Simulation summary

compound  symmetry  system  theory  result  measured
Cu2InScO4  P-3m1  -  SevenNet-0 (machine-learned potential)  volume 14 Å³/atom  -
alpha-elemental tin  Fd-3m  -  LDA+SOC  theoretical band gap 0.0 eV  band gap 0.0 eV (α (gray tin), zero-gap)
WMoO6  P21  +2% biaxial strain in the (001) plane  PBE  energy relative to the unstrained cell 3.719 meV/atom; mean in-plane stress, positive in tension 2.120 GPa  -
AgCuCoO2  Pnma  -  PBE+U  largest spin moment on one atom 2.560 μB  -